Computed values

We ran r2SCAN+rVV10 on LaMg3As3 (space group R-3) and found that its 1D u_rms(La) at 298 K is 0.086 Å, its 1D u_rms(Mg) at 298 K is 0.101 Å and its 1D u_rms(As) at 298 K is 0.089 Å.
We ran r2SCAN on Ti2FePdSb2 (space group I-42d) and found that its 1D u_rms(Ti) at 298 K is 0.072 Å, its 1D u_rms(Fe) at 298 K is 0.068 Å, its 1D u_rms(Pd) at 298 K is 0.068 Å and its 1D u_rms(Sb) at 298 K is 0.067 Å.
We ran r2SCAN+rVV10 on CsHBrCl (space group Ima2) and found that its 1D u_rms(Cs) at 298 K is 0.210 Å, its 1D u_rms(H) at 298 K is 0.244 Å, its 1D u_rms(Br) at 298 K is 0.216 Å and its 1D u_rms(Cl) at 298 K is 0.230 Å.
When ordered YAgSe0.5S1.5 (space group Cm) is calculated with r2SCAN, the 1D u_rms(Ag) at 298 K is 0.151 Å, the 1D u_rms(Y) at 298 K is 0.094 Å, the 1D u_rms(Se) at 298 K is 0.098 Å and the 1D u_rms(S) at 298 K is 0.098 Å.
We ran r2SCAN on Sr5Ge2N6 (space group C2/c) and found that its 1D u_rms(Sr) at 298 K is 0.108 Å, its 1D u_rms(Ge) at 298 K is 0.075 Å and its 1D u_rms(N) at 298 K is 0.101 Å.
When MgAu2F8 (space group P21/c) is calculated with r2SCAN, the 1D u_rms(Mg) at 298 K is 0.109 Å, the 1D u_rms(Au) at 298 K is 0.105 Å and the 1D u_rms(F) at 298 K is 0.141 Å.
When GeSi2As3 (space group C2/m) is calculated with r2SCAN+rVV10, the 1D u_rms(Ge) at 298 K is 0.107 Å, the 1D u_rms(Si) at 298 K is 0.101 Å and the 1D u_rms(As) at 298 K is 0.105 Å.
We ran r2SCAN on Cu2HgSiS4 (space group Pmn21) and found that its 1D u_rms(Cu) at 298 K is 0.126 Å, its 1D u_rms(Hg) at 298 K is 0.140 Å, its 1D u_rms(Si) at 298 K is 0.086 Å and its 1D u_rms(S) at 298 K is 0.097 Å.
We ran r2SCAN+U on Ruddlesden-Popper K3Ni2F7 and found that its 1D u_rms(K) at 298 K is 0.115 Å, its 1D u_rms(Ni) at 298 K is 0.074 Å and its 1D u_rms(F) at 298 K is 0.114 Å.
When half-Heusler HoPtSb is calculated with r2SCAN, the 1D u_rms(Ho) at 298 K is 0.070 Å, the 1D u_rms(Pt) at 298 K is 0.079 Å and the 1D u_rms(Sb) at 298 K is 0.070 Å.
When Sr3SmRhO6 (space group R-3c) is calculated with r2SCAN, the 1D u_rms(Sr) at 298 K is 0.076 Å, the 1D u_rms(Sm) at 298 K is 0.064 Å, the 1D u_rms(Rh) at 298 K is 0.056 Å and the 1D u_rms(O) at 298 K is 0.083 Å.
When BaMn2P2 (space group I4/mmm) is calculated with r2SCAN, the 1D u_rms(Ba) at 298 K is 0.109 Å, the 1D u_rms(Mn) at 298 K is 0.088 Å and the 1D u_rms(P) at 298 K is 0.089 Å.
When Cu2Ti3O8 (space group C2/m) is calculated with r2SCAN, the 1D u_rms(Cu) at 298 K is 0.081 Å, the 1D u_rms(Ti) at 298 K is 0.101 Å and the 1D u_rms(O) at 298 K is 0.076 Å.
When ScAlO3 (space group R-3) is calculated with r2SCAN, the 1D u_rms(Sc) at 298 K is 0.062 Å, the 1D u_rms(Al) at 298 K is 0.059 Å and the 1D u_rms(O) at 298 K is 0.067 Å.
When LaZnAsSe (space group R-3m) is calculated with r2SCAN+rVV10, the 1D u_rms(La) at 298 K is 0.107 Å, the 1D u_rms(Zn) at 298 K is 0.113 Å, the 1D u_rms(As) at 298 K is 0.094 Å and the 1D u_rms(Se) at 298 K is 0.111 Å.
When Rb2CrF6 (space group Fm-3m) is calculated with r2SCAN+U, the 1D u_rms(Rb) at 298 K is 0.158 Å, the 1D u_rms(Cr) at 298 K is 0.137 Å and the 1D u_rms(F) at 298 K is 0.174 Å.
When BaGa(BO3)F2 (space group P63/m) is calculated with r2SCAN, the 1D u_rms(Ba) at 298 K is 0.090 Å, the 1D u_rms(Ga) at 298 K is 0.077 Å, the 1D u_rms(B) at 298 K is 0.080 Å, the 1D u_rms(O) at 298 K is 0.092 Å and the 1D u_rms(F) at 298 K is 0.113 Å.
We ran r2SCAN+rVV10 on Mg2Ga2Se2S3 (space group P-3m1) and found that its 1D u_rms(Mg) at 298 K is 0.107 Å, its 1D u_rms(Ga) at 298 K is 0.097 Å, its 1D u_rms(Se) at 298 K is 0.093 Å and its 1D u_rms(S) at 298 K is 0.096 Å.
When CsVI3 (space group P63/mmc) is calculated with r2SCAN+U+rVV10, the 1D u_rms(Cs) at 298 K is 0.195 Å, the 1D u_rms(V) at 298 K is 0.136 Å and the 1D u_rms(I) at 298 K is 0.155 Å.
We ran r2SCAN on BaZn(SeO3)2 (space group P21/c) and found that its 1D u_rms(Ba) at 298 K is 0.113 Å, its 1D u_rms(Zn) at 298 K is 0.121 Å, its 1D u_rms(Se) at 298 K is 0.110 Å and its 1D u_rms(O) at 298 K is 0.141 Å.
We ran r2SCAN+U on BiNiO3 (space group R3) and found that its 1D u_rms(Bi) at 298 K is 0.070 Å, its 1D u_rms(Ni) at 298 K is 0.072 Å and its 1D u_rms(O) at 298 K is 0.084 Å.
We ran r2SCAN+rVV10 on AgFe2GaTe4 (space group I-42m) and found that its 1D u_rms(Ag) at 298 K is 0.159 Å, its 1D u_rms(Fe) at 298 K is 0.129 Å, its 1D u_rms(Ga) at 298 K is 0.125 Å and its 1D u_rms(Te) at 298 K is 0.123 Å.
When PbFeO(BO3) (space group Pnma) is calculated with r2SCAN+U, the 1D u_rms(Pb) at 298 K is 0.094 Å, the 1D u_rms(Fe) at 298 K is 0.081 Å, the 1D u_rms(B) at 298 K is 0.084 Å and the 1D u_rms(O) at 298 K is 0.095 Å.
We ran r2SCAN on Y2RhSi2 (space group C2/m) and found that its 1D u_rms(Y) at 298 K is 0.072 Å, its 1D u_rms(Rh) at 298 K is 0.069 Å and its 1D u_rms(Si) at 298 K is 0.076 Å.
When Sm3SbO3 (space group C2/m) is calculated with r2SCAN, the 1D u_rms(Sm) at 298 K is 0.077 Å, the 1D u_rms(Sb) at 298 K is 0.085 Å and the 1D u_rms(O) at 298 K is 0.088 Å.
We ran r2SCAN on Lu3Ga5O12 garnet and found that its 1D u_rms(Lu) at 298 K is 0.063 Å, its 1D u_rms(Ga) at 298 K is 0.061 Å and its 1D u_rms(O) at 298 K is 0.071 Å.
We ran r2SCAN on ordered Cs0.25K0.25Na0.5Li3SiO4 (space group I4/m) and found that its 1D u_rms(Cs) at 298 K is 0.114 Å, its 1D u_rms(K) at 298 K is 0.105 Å, its 1D u_rms(Na) at 298 K is 0.115 Å, its 1D u_rms(Li) at 298 K is 0.139 Å, its 1D u_rms(Si) at 298 K is 0.072 Å and its 1D u_rms(O) at 298 K is 0.101 Å.
When CaLu2O4 (space group Cmcm) is calculated with r2SCAN, the 1D u_rms(Ca) at 298 K is 0.089 Å, the 1D u_rms(Lu) at 298 K is 0.064 Å and the 1D u_rms(O) at 298 K is 0.077 Å.
We ran r2SCAN on NdTaO4 (space group C2/c) and found that its 1D u_rms(Nd) at 298 K is 0.064 Å, its 1D u_rms(Ta) at 298 K is 0.060 Å and its 1D u_rms(O) at 298 K is 0.081 Å.
We ran r2SCAN on Zn2InCr3S8 (space group R-3m) and found that its 1D u_rms(Zn) at 298 K is 0.092 Å, its 1D u_rms(In) at 298 K is 0.091 Å, its 1D u_rms(Cr) at 298 K is 0.074 Å and its 1D u_rms(S) at 298 K is 0.080 Å.
When La5Sn2O12 (space group C2/m) is calculated with r2SCAN, the 1D u_rms(La) at 298 K is 0.074 Å, the 1D u_rms(Sn) at 298 K is 0.066 Å and the 1D u_rms(O) at 298 K is 0.086 Å.
When CaAs2O6 (space group P63/mcm) is calculated with r2SCAN, the 1D u_rms(Ca) at 298 K is 0.078 Å, the 1D u_rms(As) at 298 K is 0.060 Å and the 1D u_rms(O) at 298 K is 0.075 Å.